With DFT (PBEsol), we obtain for niobium replacing titanium (NbTi) in ordered Hf0.5Ti0.5B2 (I-4m2) (substitution level 1/9) a substitution energy of 0.48 eV.
Calculations on a two-dimensional (2D) nanosheet of ordered Hf0.5Zr0.5S1.25Te0.75 (Pm) (thickness 1 layer) with HSE06+D3(BJ) (remark: doubtful: the gap is so narrow that the bands may be crossed or inverted) yield a theoretical band gap of 0.07 eV.
Calculations on Mo2ReSnS8 (Cm) with r2SCAN meta-GGA yield a density of states within about 0.4 eV of the Fermi level of 0.095 states/eV per atom.
Calculations on RhCu5Al6 (Cmmm) with optB88-vdW (remark: doubtful: it includes the strain energy of another functional's geometry) yield a formation energy of -0.32 eV per atom.
With r2SCAN meta-GGA, we obtain for the (110) surface of RhPt4 (I4/m) (8.7 Å film) a work function of 5.36 eV.
With DFT (PBEsol), we obtain for an ordered Cs0.5Na2.5Bi(11-20) slab (P3m1) (13.6-Å-thick slab) a surface energy of 0.32 J/m².
With LMBJ, we obtain for In substituting for Zn in ZnSiO3 (R3m) (1 in 7) a theoretical widest gap near the Fermi level of 3.725 eV and a theoretical gap between filled and empty levels of 0.000 eV.
Calculations on potassium replacing cesium (KCs) (14-fold site) in Cs3PtH5 (P4/mbm) (substitution level 1/12) with HSE06 hybrid DFT yield a substitution energy of 0.24 eV.